Computed values

We ran r²SCAN+rVV10 on orthorhombic GeS(001) and found that its surface energy γ is 0.36 J/m².